{"formula": "amorphous SiO2 with 4.1 OH per 100 Å² of surface", "case": "reaction Mo(cht)(CO)3 → Mo(cht)(CO)2* + CO (Mo(cht)(CO)3 = tricarbonyl(cycloheptatriene)molybdenum) at a full inhibitor layer of acetic acid (bound by AcOH + OH* → C2H3O2* + H2O; 3.4 per nm²), less one molecule per cell,, 1.45 nm² cell", "xc": "rev-vdW-DF2//r2SCAN+rVV10", "remark": "not checked against measurements; from a constrained structure, not a true saddle; one patch of a glass that a learned potential made; the slab has a lower form", "apparent barrier (transition state vs. separated reactants) [eV]": 1.59, "barrier height measured from the adsorbed state [eV]": 2.29, "transition-state energy difference between the inhibited and uninhibited surfaces (inhibited − uninhibited, each at its best site) [eV]": 0.77}
{"formula": "gaseous IrH(PF3)⁺", "case": "doublet, cation of: hydrido(trifluorophosphine)iridium", "xc": "ωB97X-D3(BJ)", "Ir partial atomic charge (Hirshfeld) [e]": 0.53, "H partial atomic charge (Hirshfeld) [e]": 0.05, "Hirshfeld (stockholder) charge on the trifluorophosphane ligand [e]": 0.43, "Hirshfeld Nα − Nβ for the Ir atom": 0.98, "Hirshfeld Nα − Nβ for the H atom": 0.00, "Hirshfeld spin population on the trifluorophosphine ligand": 0.02}
{"formula": "isolated Ni adatom on 2 ML of pseudomorphic Ni on Co(0001)", "xc": "transition-state theory on r2SCAN+rVV10 with RPBE's prefactor", "remark": "not checked against measurements; the added element's arrangement is assumed", "hop frequency per pathway in the easiest direction at 25 °C [s⁻¹]": 3.8e+10, "hop frequency per pathway in the easiest direction at 100 °C [s⁻¹]": 8.6e+10}
{"formula": "one Mo atom on free-standing monolayer 1H-MoS2 with a vacancy of one Mo and three of its S neighbours (cut from the upper face)", "xc": "RPBE on r2SCAN+rVV10 geometries", "remark": "not checked against measurements; a lower path may be missing; leaving the opening costs more", "through-sheet diffusion barrier from above, starting at the landing site [eV]": 1.37, "penetration barrier from below, relative to the landing site [eV]": 1.80}
{"formula": "pristine Ru(0001)", "case": "O atom (in C13H17HfO; bonded to C and Hf, and to Ru of the surface) of reacted Hf(MeCp)2Me(OMe) (split into C13H17HfO (on Ru) and CH3 (on Ru)), coverage 0.63 per nm²", "xc": "r2SCAN on r2SCAN+rVV10 geometries", "remark": "other products may be lower", "initial-state Bader charge of O (no core hole) [e]": -1.19, "Bader charge of O with the core hole (hole charge included) [e]": -0.74, "gain in QTAIM electron population of the adsorbate due to the core hole (exaggerates the charge transfer)": 0.61}
{"formula": "wurtzite GaN", "case": "F-vacancy pair (F_N–Vac_Ga), charge 0, spin 1/2, about C1 symmetry, nucleus: F with 3 Ga at 2.06 to 2.11 Å, part of the defect, 3.62 Å from the atom with the most spin", "xc": "PBEsol on HSE06 geometries", "remark": "in a test radical the isotropic part was over 25% off the all-electron value", "Fermi contact hyperfine constant for ¹⁹F [MHz]": -5.42, "¹⁹F dipolar hyperfine coupling T (A∥ = A_iso + 2T) [MHz]": 1.05}
{"formula": "amorphous indium gallium zinc oxide with an atomic ratio of In:Ga:Zn = 1:3:2", "case": "O atom (bonded to 1 In, 1 Ga and 1 Zn; 3.99 Å from the defect) at interstitial H (charge +1; as a hydroxyl; nearest metals Ga at 2.3 Å, Zn at 2.7 Å, In at 2.7 Å, Ga at 2.9 Å and In at 2.9 Å)", "xc": "DFT (r2SCAN)", "remark": "not checked against measurements; a learned potential made the glass; without the cell's charged background, about 0.2 eV higher per unit of positive charge; with the core hole its sign may differ", "O 1s binding energy shift in the initial-state approximation, relative to the O mean in the pristine film [eV]": -0.03, "initial-state O 1s core-level binding energy shift relative to the same atom in the defect-free structure [eV]": 0.25}
{"formula": "gas-phase reaction Al(CH3)2I → Al(CH2)I + CH4", "xc": "rev-vdW-DF2//PBE0-D3(BJ)", "remark": "not checked against measurements", "enthalpy of reaction at 298 K [kJ mol⁻¹]": 257.4}
{"formula": "loss of one H atom from adsorbed IrH(CO) to the Ir(111) surface, leaving Ir(CO)* and H*", "xc": "RPBE//rev-vdW-DF2", "activation energy (Ea) relative to the adsorbed reactant state [eV]": 0.30}
{"formula": "single NH3 molecule on a suspended graphene membrane with a nanopore left by one missing six-membered ring and 6 oxygen atoms replacing the rim carbons", "xc": "rev-vdW-DF2 on r2SCAN+rVV10 geometries", "remark": "r2SCAN+rVV10 missed its lab check on the few such cases measured", "adsorption energy E_ads in the physisorbed state (negative when bound) [eV]": -0.201}
{"formula": "amorphous HfO2 with 6.7 OH per 100 Å² of surface", "case": "reaction O-H* + HfCp(NMe2)3 → O-Hf(C5H5)(NMe2)2* + HNMe2 (HfCp(NMe2)3 = (cyclopentadienyl)tris(dimethylamido)hafnium) at a full inhibitor layer of ethanol (bound by EtOH + OH* → C2H5O* + H2O; 5.9 per nm²), 1.19 nm² cell", "xc": "optB88-vdW//r2SCAN+rVV10", "remark": "not checked against measurements; a surface atom is drawn up, over an unknown barrier; an unconfirmed saddle; one patch of a glass that a learned potential made", "apparent barrier (transition state vs. separated reactants) [eV]": 1.41, "barrier height measured from the adsorbed state [eV]": 2.47, "transition-state energy difference between the inhibited and uninhibited surfaces (inhibited − uninhibited, each at its best site) [eV]": 3.14}
{"formula": "the Σ83 (119)[1-10] symmetric tilt grain boundary in diamond-cubic Ge", "xc": "DFT (r2SCAN)", "remark": "from thin grains and few k-points, so it can be tenths of an eV off; a lower structure may exist; may depend on the cell's size", "highest filled level measured from the bulk valence band maximum [eV]": -0.24, "lowest unoccupied level relative to the bulk conduction band minimum [eV]": -0.14}